[DFT (r2SCAN)] MgBe2Se3 (Cc), T/K = 300: Λ_median of heat-carrying phonons = 150 nm, median velocity of the phonons responsible for heat conduction = 2.7 km s⁻¹, median phonon lifetime (heat-carrying modes) = 50 ps
[DFT (r2SCAN)] BaHfSi3O9 (P-6c2), T/K = 600: Λ_median of heat-carrying phonons = 15 nm, median velocity of the phonons responsible for heat conduction = 2.7 km s⁻¹, median phonon lifetime (heat-carrying modes) = 4.4 ps
[r²SCAN+U] FeTi4(PO4)6 (P-1), T/K = 300: Λ_median of heat-carrying phonons = 13 nm, median velocity of the phonons responsible for heat conduction = 3.3 km s⁻¹, median phonon lifetime (heat-carrying modes) = 3.5 ps
[DFT (r2SCAN)] CaGeSiO5 (C2/c), T/K = 300: Λ_median of heat-carrying phonons = 31 nm, median velocity of the phonons responsible for heat conduction = 4.2 km s⁻¹, median phonon lifetime (heat-carrying modes) = 6.5 ps
[DFT (r2SCAN)] Ba3Sn2 (P4_32_12), T/K = 300: Λ_median of heat-carrying phonons = 18 nm, median velocity of the phonons responsible for heat conduction = 1.6 km s⁻¹, median phonon lifetime (heat-carrying modes) = 9.8 ps
[DFT (r2SCAN)] γ′-V2O5 (Pnma), at 300 K: Λ_median of heat-carrying phonons = 5.2 nm, median velocity of the phonons responsible for heat conduction = 2.3 km s⁻¹, median phonon lifetime (heat-carrying modes) = 2.2 ps
[r²SCAN+U] NiGa2GeO6 (C2/c), T/K = 300: Λ_median of heat-carrying phonons = 160 nm, median velocity of the phonons responsible for heat conduction = 3.8 km s⁻¹, median phonon lifetime (heat-carrying modes) = 33 ps
[r²SCAN+U] GaCrSnO6 (P4_2nm), T/K = 600: Λ_median of heat-carrying phonons = 4.6 nm, median velocity of the phonons responsible for heat conduction = 3.6 km s⁻¹, median phonon lifetime (heat-carrying modes) = 1.5 ps
[r²SCAN+U] CaNiF6 (R-3), T/K = 300: Λ_median of heat-carrying phonons = 6.3 nm, median velocity of the phonons responsible for heat conduction = 2.8 km s⁻¹, median phonon lifetime (heat-carrying modes) = 2.1 ps
[r²SCAN+U] Co2Pt2O7 (Fd-3m), T/K = 600: Λ_median of heat-carrying phonons = 15 nm, median velocity of the phonons responsible for heat conduction = 3.2 km s⁻¹, median phonon lifetime (heat-carrying modes) = 4.3 ps
[r²SCAN+U] MnAl2O4 spinel, T/K = 300: Λ_median of heat-carrying phonons = 58 nm, median velocity of the phonons responsible for heat conduction = 4.1 km s⁻¹, median phonon lifetime (heat-carrying modes) = 11 ps
[DFT (r2SCAN)] CuSc5Se8 (F-43m), T/K = 300: Λ_median of heat-carrying phonons = 67 nm, median velocity of the phonons responsible for heat conduction = 2.1 km s⁻¹, median phonon lifetime (heat-carrying modes) = 26 ps